Computed values

According to rVV10, an isolated sheet of HfSn2Se6 (No. 148) (2 layers) has a cleavage energy of 0.38 J/m^2.
According to rev-vdW-DF2, an isolated sheet of ordered Hf0.8Zr0.2S2 (No. 12) (1 layer) has a cleavage energy of 0.33 J/m^2.
At the MACE-MPA-0+D3(BJ) (machine-learned potential) level, an isolated sheet of ordered Hf0.5Zr0.5S1.5Se0.5 (No. 12) (1 layer) shows a cleavage energy of 0.45 J/m^2.
According to r²SCAN+D3(BJ), a sheet of CaMgP2Se6 (R3) (2 layers) has a cleavage energy of 0.28 J/m^2.
According to rVV10, an isolated sheet of LiZnCl3 (No. 36) (1 layer) has a cleavage energy of 0.24 J/m^2.
At the BEEF-vdW level, a sheet of AsP (R-3m) (1 layer) shows a cleavage energy of 0.12 J/m^2.
At the optB86b-vdW level, an isolated sheet of NiSe2 (No. 164) (3 layers) shows a cleavage energy of 0.72 J/m^2.
At the rVV10 level, an isolated sheet of ordered Hf0.8Zr0.2S0.2Te1.8 (No. 8) (1 layer) shows a cleavage energy of 0.40 J/m^2.
According to r²SCAN+D3(BJ), an isolated sheet of InGeTe3 (No. 162) (2 layers) has a cleavage energy of 0.31 J/m^2.
At the r²SCAN+D3(BJ) level, an isolated sheet of ZrS2Br2 (No. 12) (1 layer) shows a cleavage energy of 0.22 J/m^2.
According to rVV10, an isolated sheet of SiTe (No. 36) (3 layers) has a cleavage energy of 0.41 J/m^2.
According to r²SCAN+rVV10, an isolated sheet of Li2OsCl6 (No. 148) (2 layers) has a cleavage energy of 0.22 J/m^2.